r²SCAN run on RbKBi2O6 (Fm-3m, #225), (210)-oriented surface finished: surface energy = 0.88 J/m²
r2SCAN+U run on Cs3NiO2(O2) (P-1, #2) finished: bulk modulus = 21 GPa